Calculated properties

r2SCAN meta-GGA gives RbNbSi3O9 in P-6c2 a NN Si–O separation of 1.61 Å, a NN Nb–O separation of 1.97 Å and a NN Rb–O separation of 2.96 Å.
r2SCAN meta-GGA predicts that Ba3Cu2In9 in Immm, no. 71 has a NN Cu–In separation of 2.71 Å, a minimum In–In interatomic distance of 2.96 Å and a NN Ba–In separation of 3.56 Å.
r2SCAN meta-GGA gives Hf2TiPd4Sb4 in Pm, no. 6 a NN Pd–Sb separation of 2.61 Å, a NN Ti–Sb separation of 2.72 Å and a NN Hf–Pd separation of 2.92 Å.
r2SCAN+rVV10 gives Cs3TlCa2Br9 in P-3m1 a NN Ca–Br separation of 2.82 Å, a NN Tl–Br separation of 2.90 Å and a NN Cs–Br separation of 3.99 Å.
r2SCAN+rVV10 gives Hf2Te3 in C2/m, no. 12 a NN Hf–Te separation of 2.84 Å.
r2SCAN+rVV10 predicts that RbBaNpS4 in I4mm has a NN Np–S separation of 2.50 Å, a NN Ba–S separation of 3.17 Å and a NN Rb–S separation of 3.17 Å.
r2SCAN meta-GGA predicts that Ca2Ir2In in Immm, no. 71 has a minimum Ir–Ir interatomic distance of 2.49 Å, a NN Ir–In separation of 2.72 Å and a NN Ca–Ir separation of 3.06 Å.
r2SCAN meta-GGA gives LaPd3Al2 in P6/mmm, no. 191 a NN Pd–Al separation of 2.56 Å and a NN La–Al separation of 3.27 Å.